Calculated properties

At the vdW-DF-cx level, a (001)-oriented surface of NbNiSi (Pnma) (d_slab = 10.5 Å) shows a density of states within about 0.2 eV of the Fermi level of 0.795 states/eV per atom.
At the SOGGA level, AlSb (P42/mnm) shows a calculated smallest direct gap of 0.922 eV. In the lab, AlSb (F-43m) shows a smallest direct gap of 2.22 eV (300 K, optical).
At the DFT (r2SCAN) level, ordered Mg0.5Zn0.5O (Pna21) shows a lattice constant a of 5.646 Å, a lattice constant b of 6.498 Å, a lattice constant c of 5.156 Å, a density of 4.272 g/cm³, a mean distance to the nearest neighbour of 1.964 Å and a shortest distance between two atoms of 1.958 Å.
According to hybrid DFT (HSE06), a (100)-oriented surface of Hf2TiGa2 (P4/mbm) (d_slab = 6.9 Å) has a density of states within about 0.2 eV of the Fermi level of 0.434 states/eV per atom, a spin polarisation near the Fermi level of -18.87 % and a largest spin moment on one atom of 1.237 μB.
At the MACE-MPA-0 (machine-learned potential) level, Sc5Bi4Te (I4/m) shows a shear modulus (Hill average) of 36.73 GPa, a Young's modulus (Hill average) of 91.44 GPa, an elastic constant C11 of 123.9 GPa, an elastic constant C12 of 32.59 GPa, an elastic constant C13 of 22.27 GPa and an elastic constant C33 of 135.0 GPa.
According to hybrid DFT (HSE06), LaYSbO4I (I4/mmm) has a formation energy of -2.69 eV/atom.
According to DFT (r2SCAN), a (001)-oriented surface of Hf2Ta2NbC5 (I4/mmm) (d_slab = 11.2 Å) has a density of states within about 0.2 eV of the Fermi level of 0.299 states/eV per atom.
According to PET-MAD-S 1.6 (machine-learned potential), FrRb4H5 (Immm) (remark: without LO-TO splitting) has a highest zone-center phonon frequency of 699 cm-1.